{"compound": "Mg2YCo2", "space_group": "I4/mmm", "method": "PBEsol", "polycrystalline transverse sound velocity [km/s]": 2.426, "elastic-constant Debye temperature TD [K]": 311.6}
{"compound": "BaSr₂MgO", "space_group": "P4/mmm", "method": "HSE06", "polycrystalline transverse sound velocity [km/s]": 2.335, "elastic-constant Debye temperature TD [K]": 242.9}
{"compound": "Zn2PdPt3Si4", "space_group": "C2", "method": "PET-OMat-S (machine-learned potential)", "polycrystalline transverse sound velocity [km/s]": 2.354, "elastic-constant Debye temperature TD [K]": 309.4}
{"compound": "La₂O₃", "space_group": "R3̄c", "method": "PBEsol", "polycrystalline transverse sound velocity [km/s]": 2.574, "elastic-constant Debye temperature TD [K]": 332.8, "experiment": "La2O3 (P-3m1): Debye temperature 433 K"}
{"compound": "Be₂Zn₂S₃Se", "space_group": "Pm", "method": "PBEsol", "polycrystalline transverse sound velocity [km/s]": 3.319, "elastic-constant Debye temperature TD [K]": 425.8}
{"compound": "CuAlSeS", "space_group": "Cc", "method": "SevenNet-0 (machine-learned potential)", "polycrystalline transverse sound velocity [km/s]": 2.498, "elastic-constant Debye temperature TD [K]": 305.5}
{"compound": "AgCuCdSnSeS₃", "space_group": "P1", "method": "PBEsol", "polycrystalline transverse sound velocity [km/s]": 1.931, "elastic-constant Debye temperature TD [K]": 227.9}
{"compound": "Co₂Ir", "space_group": "P6̄m2", "method": "PBEsol", "remark": "not the ground state", "polycrystalline transverse sound velocity [km/s]": 3.101, "elastic-constant Debye temperature TD [K]": 450.4}
{"compound": "Sr₂TlInBr₅Cl", "space_group": "P1", "method": "PBEsol", "polycrystalline transverse sound velocity [km/s]": 1.083, "elastic-constant Debye temperature TD [K]": 109.5}
{"compound": "AuAlSeS", "space_group": "P2", "method": "SevenNet-0 (machine-learned potential)", "polycrystalline transverse sound velocity [km/s]": 1.923, "elastic-constant Debye temperature TD [K]": 232.6}
{"compound": "Lu₃ScC₂F₄", "space_group": "Cm", "method": "HSE06+D3(BJ)", "polycrystalline transverse sound velocity [km/s]": 2.321, "elastic-constant Debye temperature TD [K]": 316.7}
{"compound": "K₂Tl₂SeS₃", "space_group": "Fmm2", "method": "PET-OMAD-S (machine-learned potential)", "polycrystalline transverse sound velocity [km/s]": 1.491, "elastic-constant Debye temperature TD [K]": 166.4}
{"compound": "Mg₄SnS₃Se₂", "space_group": "Imm2", "method": "r2SCAN", "polycrystalline transverse sound velocity [km/s]": 3.261, "elastic-constant Debye temperature TD [K]": 394.9}
{"compound": "AlPOTe₂Se", "space_group": "P1", "method": "MACE-MPA-0 (machine-learned potential)", "polycrystalline transverse sound velocity [km/s]": 1.718, "elastic-constant Debye temperature TD [K]": 187.4}
{"compound": "MgZn3Hg2S5Se", "space_group": "Cm", "method": "PET-OMAD-S (machine-learned potential)", "polycrystalline transverse sound velocity [km/s]": 2.011, "elastic-constant Debye temperature TD [K]": 239.7}
{"compound": "SnGe₃Si", "space_group": "Imm2", "method": "PBEsol", "polycrystalline transverse sound velocity [km/s]": 2.838, "elastic-constant Debye temperature TD [K]": 323.3}
{"compound": "NbV₃Ni₄", "space_group": "I4mm", "method": "PET-OMat-S (machine-learned potential)", "polycrystalline transverse sound velocity [km/s]": 2.655, "elastic-constant Debye temperature TD [K]": 381.5}
{"compound": "Cs₂CuAuO₄", "space_group": "Amm2", "method": "PBEsol", "polycrystalline transverse sound velocity [km/s]": 1.479, "elastic-constant Debye temperature TD [K]": 174.1}
{"compound": "PbGeSi₂O₈", "space_group": "Immm", "method": "PBEsol", "polycrystalline transverse sound velocity [km/s]": 4.057, "elastic-constant Debye temperature TD [K]": 631.6}
{"compound": "NbAgCo₃Ni", "space_group": "R3m", "method": "r2SCAN", "remark": "doubtful", "polycrystalline transverse sound velocity [km/s]": 3.018, "elastic-constant Debye temperature TD [K]": 429.8}
{"compound": "Mg₈Te₇O", "space_group": "P3m1", "method": "PBEsol", "polycrystalline transverse sound velocity [km/s]": 1.763, "elastic-constant Debye temperature TD [K]": 191.7}
{"compound": "Mo2IrRu5Al4", "space_group": "I4/mmm", "method": "PET-OMAD-S (machine-learned potential)", "polycrystalline transverse sound velocity [km/s]": 3.366, "elastic-constant Debye temperature TD [K]": 468.7}
{"compound": "Ta2Nb3WC4", "space_group": "Pm", "method": "PET-MAD-S 1.6 (machine-learned potential)", "polycrystalline transverse sound velocity [km/s]": 3.325, "elastic-constant Debye temperature TD [K]": 473.4}
{"compound": "EuLaZn3In", "space_group": "P3m1", "method": "r2SCAN", "polycrystalline transverse sound velocity [km/s]": 1.935, "elastic-constant Debye temperature TD [K]": 220.4}